First-principles data

formula; space group; theory; remark; result; lab value
KMn2PSe; I4mm; r2SCAN+rVV10; -; CBM effective mass 1.63 m_0; -
ZnK2GeSe4; No. 82; r2SCAN+rVV10; -; "theoretical density 3.95 g cm⁻³; formation energy with respect to competing phases 15 meV per atom; E_coh 3.25 eV/atom"; -
cesium hexafluorotantalate; No. 148; r2SCAN meta-GGA; without LO-TO splitting; highest optical phonon frequency at Γ 684 cm^-1; -
gamma-InSe; R3m; r2SCAN+rVV10; -; calculated electronic band gap 0.80 eV; band gap 1.32 eV (rhombohedral, indirect)